HSE03 predicts that potassium tetrachloroaurate(001) [P2$_{1}$/c, no. 14] (thickness t = 6.0 Å) has an electron affinity χ of 4.9 eV.
HSE06 gives BaCuBi(110) [I4$_{1}$md, no. 109] (thickness t = 6.6 Å) an electron affinity χ of 2.8 eV.
HISS predicts that InGaNAs(11$\bar{2}$0) [R3m, no. 160] (thickness t = 3.7 Å) has an electron affinity χ of 3.5 eV.
LDA gives BaSiTe$_{3}$(001) [P$\bar{1}$, no. 2] (thickness t = 7.9 Å) an electron affinity χ of 4.0 eV.
r²SCAN+rVV10 predicts that thallium metaphosphate(001) [P2$_{1}$/c, no. 14] (thickness t = 6.0 Å) has an electron affinity χ of 2.6 eV.
HSE06 predicts that KLiZnO$_{2}$(110) [C2/m, no. 12] (thickness t = 9.4 Å) has an electron affinity χ of 1.4 eV.
HLE17 gives B2 potassium fluoride(110) (thickness t = 11.2 Å) an electron affinity χ of 0.9 eV.
HSE06@PBE predicts that ordered Si$_{0.5}$Ge$_{0.5}$(010) [Cm, no. 8] (film thickness: 7.9 Å, termination: H) has an electron affinity χ of 3.1 eV.
HSE06 gives Cs$_{3}$VO$_{2}$S$_{2}$(100) [Imm2, no. 44] (thickness t = 9.8 Å) an electron affinity χ of 2.1 eV.
r2SCAN predicts that KFeAgF$_{6}$(100) [C2, no. 5] (thickness t = 11.8 Å) has an electron affinity χ of 7.0 eV.
HSEsol gives the (001) surface of AgBS2 [C2/c] (9.2 Å film) an electron affinity χ of 3.9 eV.
r²SCAN+D3(BJ)-ATM predicts that ordered In$_{0.5}$Ga$_{0.5}$F$_{3}$(11$\bar{2}$0) [R$\bar{3}$, no. 148] (thickness t = 12.9 Å) has an electron affinity χ of 6.0 eV.
PBEsol gives Ba$_{3}$Mg$_{2}$As$_{4}$(010) [C2/m, no. 12] (thickness t = 9.1 Å) an electron affinity χ of 3.0 eV.
HSE06 predicts that KPbF$_{2}$Br(100) [Cmcm, no. 63] (thickness t = 8.9 Å) has an electron affinity χ of 1.9 eV.
PBEsol gives the (110) surface of Be2SeTe [I-42d] (11.4 Å film) an electron affinity χ of 3.7 eV.
PBEsol predicts that PdNiF$_{6}$(11$\bar{2}$0) [R$\bar{3}$, no. 148] (thickness t = 4.9 Å) has an electron affinity χ of 7.9 eV.
BEEF-vdW predicts that YAlCO(11$\bar{2}$0) [P6$_{3}$mc, no. 186] (thickness t = 6.9 Å) has an electron affinity χ of 2.5 eV.
BEEF-vdW gives Cd$_{5}$S$_{3}$SeTe(010) [Imm2, no. 44] (thickness t = 4.3 Å) an electron affinity χ of 4.0 eV.
optB88-vdW gives Al$_{4}$PAsSb$_{2}$(11$\bar{2}$0) [P3m1, no. 156] (thickness t = 8.3 Å) an electron affinity χ of 3.8 eV.
r²SCAN+D3(BJ) gives an ultrathin sheet of PtSSe [C2/m, no. 12] (1-layer slab) an electron affinity χ of 4.5 eV.
PBEsol predicts that BaRuPtO$_{6}$(11$\bar{2}$0) [P312, no. 149] (thickness t = 10.5 Å) has an electron affinity χ of 5.5 eV.
HSE06 gives the (110) surface of AuSbTe [C2/c] (4.2 Å film) an electron affinity χ of 3.8 eV.
HSE06 gives MgCd$_{2}$STe$_{2}$(010) [Imm2, no. 44] (thickness t = 13.2 Å) an electron affinity χ of 3.7 eV.
PBEsol+D3(BJ) gives the (001) surface of CaPbO3 [Pnma] (11.3 Å film) an electron affinity χ of 5.3 eV.